Simulation summary

4H-SiC, B-for-Si substitution neighboring a F-for-C substitution, 4H polytype, charge state +2, point group Cs by PBEsol at r²SCAN's lattice → average distance between the defect B atom and 3 neighboring C atoms 1.627 Å, average distance between the defect F atom and 2 neighboring Si atoms 1.972 Å